Compound, Case, Theory, "Mean N–Al anchoring bond length, pre-kick [Å]", Bader effective charge of the struck nitrogen atom before momentum transfer [e], Mean Bader charge on the bonded Al neighbors before the kick [e]
"AlN(10-10), with one OH on each top Al and one H on each top N", "recoil ejection of N from the surface, kick along the outward normal to the N atom, which has 4 N-Al bonds to the surface and lies 3.08 Å below the highest atom, 0.93 nm² cell at 0 K", r2SCAN, 1.88, -2.39, 2.41